r2SCAN meta-GGA run on tetragonal Ti2RhNiAg2Al2 (#99) finished: volume = 15.1 Å³ per atom
r2SCAN meta-GGA run on tetragonal Pu2SOH2 (#115) finished: density of states within about 0.2 eV of the Fermi level = 0.514 states/eV per atom, spin polarisation near the Fermi level = 99.69 %, largest spin moment on one atom = 5.009 μB
GLLB-SC run on hexagonal cadmium telluride finished: hole mass (harmonic mean over directions) = 0.243 m_e [experiment: CdTe (F-43m): hole mass = 0.72 m_e]
GGA-PBEsol run on Nb2Co3Al (P4/mmm) finished: volume = 12.9 Å³ per atom
LDA (VWN) run on Np (P4/nmm) finished: density of states within about 0.2 eV of the Fermi level = 2.091 states/eV per atom, mean Fermi velocity = 2.208 10⁵ m/s
WC run on rhombohedral Ti3MnS6 (#148) (remark: doubtful: it includes the strain energy of another functional's geometry) finished: energy of formation = -1.35 eV per atom
WC run on tetragonal V4Zr (#87) finished: density of states within about 0.2 eV of the Fermi level = 1.593 states/eV per atom
r2SCAN meta-GGA run on triclinic C18H10Cl2O2S2 (#2), +1.5% axial strain along [100] at fixed cross-section finished: hole mass (harmonic mean over directions) = 6.181 m_e